Simulation summary

r2SCAN molecular dynamics run on initially adsorbate-free Cu(111) slab with F added at an areal density of 1.5 nm⁻², recoil ejection of CuF from the surface, kick along the outward normal to the group CuF as a whole with ligands that it shared with its neighbours, which has 9 Cu-Cu and 2 F-Cu bonds to the surface and whose Cu lies 1.40 Å below the highest atom, 0.66 nm² cell at 0 K, one trajectory after a recoil of 5.423 eV (remark: may be off, as the trajectory didn't conserve energy well) finished: sphere-integrated magnetic moment on the CuF fragment after 144.79 fs = 0.00 μ_B